Q: What does HSE give for a substitutional Ce impurity at the Al site (CeAl) in wurtzite aluminum nitride (neutral, 1 unpaired electron)?
A: The distance between Ce and its 3 nearest N neighbours is 2.20 Å, the harmonic cerium–nitrogen stretch constant for the 3 closest nitrogen atoms is 11.2 eV/Å², the separation between cerium and its 4th closest neighboring nitrogen atom is 2.29 Å and the k_stretch(Ce–N) for the 4th nearest N is 8.2 eV/Å².